Computed values

NiSi(010) (bare, space group Pnma, shortest axis b), MoCl5 adsorbed on a full inhibitor layer of (dimethylamino)trimethylsilane (bound by SiMe3(NMe2) → SiC5H14N* + ½ H2; 0.9 per nm²), simulation cell cross-section 1.13 nm² / r²SCAN+rVV10 (remark: the slab has a lower form) / closest approach of the molecule's Cl to any surface Ni atom: 2.33 angstrom / closest approach of the molecule's Cl to any surface Si atom: 2.27 angstrom / closest approach of the molecule's Mo to any surface Si atom: 2.43 angstrom / vertical distance of the precursor's Mo above the undisturbed layer's highest heavy atom: -2.3 angstrom / net Bader charge on the adsorbed molecule: -1.60 e